DFT results

TiN(100) (clean surface), surface Ti atom (bonded to 5 N, and to C of the adsorbate; 0.1 Å below the adsorbate-free surface's top heavy atom) beside intact adsorbed (benzene)(1,3-cyclohexadiene)ruthenium, adsorbed at a surface density of 0.86 × 10¹⁴ per cm² by r2SCAN on r2SCAN+rVV10 geometries (remark: partly dissociated, with a bond stretched by over 18%) -> Bader charge of Ti (ground state) 1.82 e, Bader charge of Ti (with the core hole, counting its charge) 1.44 e